Computed values

With r²SCAN+rVV10, we obtain for the band of the O-H stretch of OH bonded to Si (one mode per cell) at the reacting site before the step O-MoOCl3* + H → O-MoOCl2* + HCl (earlier: MoOCl4 binds at O-H and loses Cl as HCl) on α-cristobalite SiO2(101) with 4.9 single silanols per nm² (1.6 nm² cell) an average interatomic distance in the bonds that stretch of 0.962 Å and a Cartesian spring constant between the bonded atoms along the internuclear axis of 49.7 eV/Å².